First-principles data

- AsAuC₂Mn₄ (#187): DFT-PBEsol elastic constant C33 309.6 GPa, elastic constant C44 91.09 GPa, largest spin moment on one atom 2.150 μB, Poisson's ratio (Hill average) 0.310, longitudinal speed of sound in a polycrystal 5.800 km/s, transverse speed of sound in a polycrystal 3.042 km/s
- Cu₃S₃TaTe (#160): DFT-PBEsol elastic constant C33 75.85 GPa, elastic constant C44 35.03 GPa, Poisson's ratio (Hill average) 0.240, longitudinal speed of sound in a polycrystal 3.760 km/s, transverse speed of sound in a polycrystal 2.199 km/s, elastic Debye temperature 262.2 K
- Ba2AlO4 (I4/mmm): DFT-r2SCAN elastic constant C33 154.7 GPa, elastic constant C44 37.04 GPa, Poisson's ratio (Hill average) 0.308, longitudinal speed of sound in a polycrystal 5.094 km/s, transverse speed of sound in a polycrystal 2.683 km/s, elastic Debye temperature 365.1 K
- BaGe₂ (#191): SOGGA11 elastic constant C33 58.22 GPa, elastic constant C44 26.07 GPa, Poisson's ratio (Hill average) 0.367
- CdLa₂MnO₆ (#148): rVV10 elastic constant C33 212.6 GPa, elastic constant C44 25.48 GPa, largest spin moment on one atom 2.525 μB, magnetocrystalline anisotropy (positive for an easy axis) 0.008 meV/atom, magnetocrystalline anisotropy per volume (positive for an easy axis) 0.097 MJ/m³, orbital moment of the most magnetic element -0.026 μB
- MoN₂V₃ (#156): DFT-PBEsol elastic constant C33 446.3 GPa, elastic constant C44 112.4 GPa, Poisson's ratio (Hill average) 0.280, longitudinal speed of sound in a polycrystal 7.876 km/s, transverse speed of sound in a polycrystal 4.355 km/s, elastic Debye temperature 654.4 K
- AlRhTa₄ (#97): DFT-r2SCAN elastic constant C33 288.2 GPa, elastic constant C44 28.99 GPa, Poisson's ratio (Hill average) 0.406, longitudinal speed of sound in a polycrystal 4.377 km/s, transverse speed of sound in a polycrystal 1.745 km/s, elastic Debye temperature 228.9 K
- Sn (P63/mmc): DFT-PBEsol elastic constant C33 82.87 GPa, elastic constant C44 19.16 GPa, Poisson's ratio (Hill average) 0.275, Vickers hardness (empirical estimate) 3.383 GPa, longitudinal speed of sound in a polycrystal 3.571 km/s, transverse speed of sound in a polycrystal 1.990 km/s; vs measured: Sn (I41/amd): Knoop hardness = 7.2 kgf/mm² (polycrystal, 25 g load), longitudinal speed of sound = 3320 m/s (298 K, rolled), transverse speed of sound = 1.67 km/s (293 K, isotropic solid); Sn (tetragonal, I41/amd): Poisson's ratio = 0.33 (298 K)
- AlCu₄Y₅ (#123): DFT-PBEsol elastic constant C33 114.1 GPa, elastic constant C44 42.74 GPa, Poisson's ratio (Hill average) 0.283, longitudinal speed of sound in a polycrystal 4.658 km/s, transverse speed of sound in a polycrystal 2.563 km/s, elastic Debye temperature 310.2 K
- InPd₅Zr₄ (#123): DFT-PBEsol elastic constant C33 136.9 GPa, elastic constant C44 37.48 GPa, Poisson's ratio (Hill average) 0.433
- Ti6Ge2Si (P-62m): DFT-HSE06 elastic constant C33 189.6 GPa, elastic constant C44 104.1 GPa, Poisson's ratio (Hill average) 0.254, longitudinal speed of sound in a polycrystal 7.049 km/s, transverse speed of sound in a polycrystal 4.046 km/s, elastic Debye temperature 532.5 K
- BrCs₂N₃ (#127): DFT-PBEsol elastic constant C33 28.35 GPa, elastic constant C44 8.08 GPa, Poisson's ratio (Hill average) 0.270, longitudinal speed of sound in a polycrystal 2.648 km/s, transverse speed of sound in a polycrystal 1.486 km/s, elastic Debye temperature 164.7 K
- Al₂Mg₃S₆ (#146): DFT-HSE06 elastic constant C33 80.89 GPa, elastic constant C44 19.50 GPa, Poisson's ratio (Hill average) 0.291, longitudinal speed of sound in a polycrystal 5.788 km/s, transverse speed of sound in a polycrystal 3.143 km/s, elastic Debye temperature 367.1 K
- AgBi₄Cu₂ (#166): DFT-r2SCAN elastic constant C33 66.75 GPa, elastic constant C44 22.03 GPa, Poisson's ratio (Hill average) 0.414, longitudinal speed of sound in a polycrystal 2.827 km/s, transverse speed of sound in a polycrystal 1.085 km/s, elastic Debye temperature 125.9 K
- CaPt3B (P4mm): DFT-PBEsol elastic constant C33 240.6 GPa, elastic constant C44 16.17 GPa, Poisson's ratio (Hill average) 0.399, longitudinal speed of sound in a polycrystal 4.095 km/s, transverse speed of sound in a polycrystal 1.681 km/s, elastic Debye temperature 227.6 K
- Cu₂HfRh₄Si (#123): DFT-r2SCAN elastic constant C33 264.8 GPa, elastic constant C44 115.1 GPa, Poisson's ratio (Hill average) 0.343, longitudinal speed of sound in a polycrystal 5.361 km/s, transverse speed of sound in a polycrystal 2.623 km/s, elastic Debye temperature 367.4 K